When an O atom (bonded to 1 In and 3 Zn; 3.44 Å from the defect) at an O vacancy (charge +2; the missing O was bonded to 4 In; nearest metals In at 2.4 Å, In at 2.5 Å, In at 2.5 Å, In at 2.7 Å and Zn at 3.5 Å) in amorphous In-Zn-O with In:Zn = 2:1 is calculated with r²SCAN (remark: not checked against measurements; a learned potential made the glass; without the cell's charged background, about 0.2 eV higher per unit of positive charge; with the core hole its sign may differ), the O 1s binding energy shift in the initial-state approximation, relative to the O mean in the pristine film is 0.46 eV and the initial-state O 1s core-level binding energy shift relative to the same atom in the defect-free structure is 0.40 eV.
We ran r²SCAN on an O atom (bonded to 2 In and 2 Zn; 3.49 Å from the defect) at interstitial H (charge -1; as a hydroxyl; nearest metals Zn at 2.4 Å, Ga at 2.4 Å, In at 2.6 Å, In at 2.8 Å and Zn at 3.0 Å) in amorphous oxide with a metal composition of In:Ga:Zn = 2:1:3 (remark: not checked against measurements; a learned potential made the glass; metals trap two of the electrons, and in HSE06 such forms are almost never as stable as charge +1; without the cell's charged background, about 0.2 eV higher per unit of positive charge; with the core hole its sign may differ) and found that its O 1s binding energy shift in the initial-state approximation, relative to the O mean in the pristine film is 0.22 eV and its initial-state O 1s core-level binding energy shift relative to the same atom in the defect-free structure is 0.07 eV.
When an O atom (bonded to 2 In and 1 Ga; 2.83 Å from the defect) at an O vacancy holding one H (charge -1; as H on metal; the missing O was bonded to 2 In and 2 Ga; nearest metals In at 1.6 Å, In at 2.0 Å, Ga at 2.2 Å, Ga at 3.0 Å and Ga at 3.3 Å) in amorphous In-Ga-O with In:Ga = 2:1 is calculated with r²SCAN (remark: not checked against measurements; a learned potential made the glass; it may ionize in a larger cell; metals trap two of the electrons, and in HSE06 such forms are almost never as stable as charge +1; includes a lasting rearrangement of the glass; without the cell's charged background, about 0.2 eV higher per unit of positive charge; with the core hole its sign may differ), the O 1s binding energy shift in the initial-state approximation, relative to the O mean in the pristine film is -0.19 eV and the initial-state O 1s core-level binding energy shift relative to the same atom in the defect-free structure is 0.01 eV.
When an O atom (bonded to 3 Ga; 3.05 Å from the defect) at an O vacancy with one H 4.3 Å away (charge +1; as H on metal; the missing O was bonded to 1 In and 2 Ga; the metals nearest to the vacant site are Ga at 1.9 Å, In at 2.0 Å, Ga at 2.3 Å, In at 2.9 Å and Ga at 3.5 Å) in amorphous In-Ga-O with In:Ga = 1:2 is calculated with r²SCAN (remark: not checked against measurements; a learned potential made the glass; without the cell's charged background, about 0.2 eV higher per unit of positive charge; with the core hole its sign may differ), the O 1s binding energy shift in the initial-state approximation, relative to the O mean in the pristine film is 0.55 eV and the initial-state O 1s core-level binding energy shift relative to the same atom in the defect-free structure is 0.31 eV.
We ran r²SCAN on an O atom (bonded to 4 Ga; 2.78 Å from the defect) at an O vacancy holding one H (charge -1; as H on metal; the missing O was bonded to 3 Ga; nearest metals Ga at 1.4 Å, Ga at 1.5 Å, Ga at 2.6 Å, Ga at 2.8 Å and Ga at 3.4 Å) in Ga2O3 (amorphous) (remark: not checked against measurements; a learned potential made the glass; the structure isn't a minimum in HSE06; metals trap two of the electrons; without the cell's charged background, about 0.2 eV higher per unit of positive charge; with the core hole its sign may differ) and found that its O 1s binding energy shift in the initial-state approximation, relative to the O mean in the pristine film is 0.61 eV and its initial-state O 1s core-level binding energy shift relative to the same atom in the defect-free structure is -0.19 eV.
When an O atom (bonded to 1 Ga and 2 Zn; 3.07 Å from the defect) at interstitial H (charge -1; as H on metal; nearest metals Zn at 1.6 Å, Zn at 1.7 Å, Zn at 2.8 Å, Zn at 2.8 Å and Ga at 2.9 Å) in amorphous oxide with a metal composition of In:Ga:Zn = 1:3:6 is calculated with r²SCAN (remark: not checked against measurements; a learned potential made the glass; usually not the lowest form at this charge; includes a lasting rearrangement of the glass; without the cell's charged background, about 0.2 eV higher per unit of positive charge; with the core hole its sign may differ), the O 1s binding energy shift in the initial-state approximation, relative to the O mean in the pristine film is -0.21 eV and the initial-state O 1s core-level binding energy shift relative to the same atom in the defect-free structure is -0.01 eV.
We ran r²SCAN on an O atom (bonded to 3 In and 1 Ga; 1.98 Å from the defect) at interstitial H (charge +1; as a hydroxyl; nearest metals Ga at 2.2 Å, In at 2.6 Å, In at 3.0 Å, Ga at 3.1 Å and In at 3.2 Å) in amorphous In-Ga oxide (In:Ga = 3:1) (remark: not checked against measurements; a learned potential made the glass; without the cell's charged background, about 0.2 eV higher per unit of positive charge; with the core hole its sign may differ) and found that its O 1s binding energy shift in the initial-state approximation, relative to the O mean in the pristine film is 0.14 eV and its initial-state O 1s core-level binding energy shift relative to the same atom in the defect-free structure is 0.12 eV.
When an O atom (bonded to 2 Ga and 1 Zn; 3.33 Å from the defect) at an O vacancy (charge 0; the missing O was bonded to 2 Ga and 1 Zn; nearest metals Ga at 1.6 Å, Zn at 1.8 Å, Ga at 2.3 Å, Ga at 2.5 Å and Zn at 3.4 Å) in amorphous Ga-Zn oxide (Ga:Zn = 2:1) is calculated with r²SCAN (remark: not checked against measurements; a learned potential made the glass; with the core hole its sign may differ), the O 1s binding energy shift in the initial-state approximation, relative to the O mean in the pristine film is 0.06 eV and the initial-state O 1s core-level binding energy shift relative to the same atom in the defect-free structure is -0.19 eV.
When an O atom (bonded to 2 In, 1 Ga and 1 Zn; 2.72 Å from the defect) at an O vacancy holding one H (charge -1; as H on metal; the missing O was bonded to 3 In and 1 Zn; nearest metals In at 1.7 Å, Zn at 1.7 Å, In at 2.1 Å, In at 2.5 Å and Ga at 3.6 Å) in InGaZnO4 (amorphous) is calculated with r²SCAN (remark: not checked against measurements; a learned potential made the glass; it may ionize in a larger cell; metals trap two of the electrons, and in HSE06 such forms are almost never as stable as charge +1; without the cell's charged background, about 0.2 eV higher per unit of positive charge; with the core hole its sign may differ), the O 1s binding energy shift in the initial-state approximation, relative to the O mean in the pristine film is -0.06 eV and the initial-state O 1s core-level binding energy shift relative to the same atom in the defect-free structure is 0.26 eV.
When an O atom (bonded to 4 Zn; 1.89 Å from the defect) at an O vacancy (charge +2; the missing O was bonded to 4 Zn; nearest metals Zn at 1.7 Å, Zn at 2.4 Å, Zn at 2.7 Å, Zn at 2.9 Å and In at 3.1 Å) in amorphous In-Zn-O with In:Zn = 1:5 is calculated with r²SCAN (remark: not checked against measurements; a learned potential made the glass; includes a lasting rearrangement of the glass; without the cell's charged background, about 0.2 eV higher per unit of positive charge; with the core hole its sign may differ), the O 1s binding energy shift in the initial-state approximation, relative to the O mean in the pristine film is -0.11 eV and the initial-state O 1s core-level binding energy shift relative to the same atom in the defect-free structure is 0.01 eV.
We ran r²SCAN on an O atom (bonded to 2 In and 1 Ga; 3.25 Å from the defect) at an O vacancy (charge 0; the missing O was bonded to 1 In and 2 Ga; nearest metals In at 1.7 Å, Ga at 1.8 Å, Ga at 2.6 Å, Ga at 3.1 Å and In at 3.8 Å) in amorphous In-Ga-Zn oxide (In:Ga:Zn = 3:2:1) (remark: not checked against measurements; a learned potential made the glass; with the core hole its sign may differ) and found that its O 1s binding energy shift in the initial-state approximation, relative to the O mean in the pristine film is -0.42 eV and its initial-state O 1s core-level binding energy shift relative to the same atom in the defect-free structure is -0.06 eV.
When an O atom (bonded to 1 Ga and 3 Zn; 3.33 Å from the defect) at an O vacancy (charge +2; the missing O was bonded to 4 Zn; nearest metals Zn at 1.9 Å, Zn at 2.1 Å, Zn at 2.4 Å, Zn at 3.0 Å and Zn at 3.3 Å) in amorphous Ga-Zn-O with Ga:Zn = 1:2 is calculated with r²SCAN (remark: not checked against measurements; a learned potential made the glass; without the cell's charged background, about 0.2 eV higher per unit of positive charge; with the core hole its sign may differ), the O 1s binding energy shift in the initial-state approximation, relative to the O mean in the pristine film is 0.62 eV and the initial-state O 1s core-level binding energy shift relative to the same atom in the defect-free structure is 0.18 eV.
When an O atom (bonded to 3 In and 1 Zn; 3.20 Å from the defect) at interstitial H (charge +1; as a hydroxyl; nearest metals Zn at 2.5 Å, Zn at 2.6 Å, In at 2.8 Å, In at 2.8 Å and In at 3.2 Å) in amorphous oxide with a metal composition of In:Ga:Zn = 2:1:2 is calculated with r²SCAN (remark: not checked against measurements; a learned potential made the glass; includes a lasting rearrangement of the glass; without the cell's charged background, about 0.2 eV higher per unit of positive charge; with the core hole its sign may differ), the O 1s binding energy shift in the initial-state approximation, relative to the O mean in the pristine film is 0.19 eV and the initial-state O 1s core-level binding energy shift relative to the same atom in the defect-free structure is 0.33 eV.
We ran r²SCAN on an O atom (bonded to 2 Ga and 1 Zn; 2.02 Å from the defect) at an O vacancy holding two H (charge +2; as one H on metal and a hydroxyl; the missing O was bonded to 2 Ga and 1 Zn; nearest metals Ga at 1.9 Å, Ga at 1.9 Å, Ga at 3.5 Å, Zn at 3.8 Å and Ga at 3.8 Å) in amorphous Ga-Zn oxide (Ga:Zn = 1:1) (remark: not checked against measurements; a learned potential made the glass; includes a lasting rearrangement of the glass; without the cell's charged background, about 0.2 eV higher per unit of positive charge; with the core hole its sign may differ) and found that its O 1s binding energy shift in the initial-state approximation, relative to the O mean in the pristine film is 0.31 eV and its initial-state O 1s core-level binding energy shift relative to the same atom in the defect-free structure is 0.39 eV.
When an O atom (bonded to 2 In and 2 Zn; 3.34 Å from the defect) at an O vacancy holding two H (charge 0; as two H on metals; the missing O was bonded to 2 In and 2 Zn; nearest metals In at 2.1 Å, Zn at 2.3 Å, In at 2.4 Å, Zn at 2.6 Å and Zn at 3.7 Å) in amorphous oxide with a metal composition of In:Ga:Zn = 5:1:3 is calculated with r²SCAN (remark: not checked against measurements; a learned potential made the glass; with the core hole its sign may differ), the O 1s binding energy shift in the initial-state approximation, relative to the O mean in the pristine film is 0.48 eV and the initial-state O 1s core-level binding energy shift relative to the same atom in the defect-free structure is 0.06 eV.
When an O atom (bonded to 2 Ga and 1 Zn; to 3 Ga and 1 Zn without the defect; 3.84 Å from the defect) at an O vacancy with one H 2.8 Å away (charge -1; as H on metal; the missing O was bonded to 3 Ga; the metals nearest to the vacant site are Ga at 1.5 Å, Ga at 1.6 Å, Ga at 2.3 Å, Ga at 2.9 Å and Ga at 3.1 Å) in amorphous Ga-Zn-O with Ga:Zn = 5:1 is calculated with r²SCAN (remark: not checked against measurements; a learned potential made the glass; metals trap two of the electrons; without the cell's charged background, about 0.2 eV higher per unit of positive charge; with the core hole its sign may differ), the O 1s binding energy shift in the initial-state approximation, relative to the O mean in the pristine film is -0.14 eV and the initial-state O 1s core-level binding energy shift relative to the same atom in the defect-free structure is -0.30 eV.